At the r2SCAN+rVV10 on rev-vdW-DF2 geometries level, an ordered monolayer of the carboxylic acid C7HF5O2 (R-COOH → RCOO* + ½ H2, R = pentafluorophenyl) on clean Ir(111) (2.62 molecules per square nanometre, with 1 in the computational cell) (remark: not checked against measurements) shows a WF of the uncoated surface of 5.64 eV.